formula, space group, method, result
ZrTiB4, Immm, r²SCAN, ε_2^inter(0.5 eV) 30; ε_2^inter(0.75 eV) 35; ε_2^inter(1 eV) 36; ε_2^inter(1.25 eV) 33; ε_2^inter(1.5 eV) 28; ε_2^inter(2 eV) 22
BiSn3, #225, r2SCAN+rVV10, ε_2^inter(0.5 eV) 84; ε_2^inter(0.75 eV) 45; ε_2^inter(1 eV) 36; ε_2^inter(1.25 eV) 32; ε_2^inter(1.5 eV) 23; ε_2^inter(2 eV) 23
Pd5Pt5Zr2, #12, r²SCAN, ε_2^inter(3 eV) 19; ε_2^inter(5 eV) 8.2
Sn4BiSb2, R-3m, r2SCAN+rVV10, ε_2^inter(0.5 eV) 82; ε_2^inter(0.75 eV) 198; ε_2^inter(1 eV) 126; ε_2^inter(1.25 eV) 70; ε_2^inter(1.5 eV) 48; ε_2^inter(2 eV) 19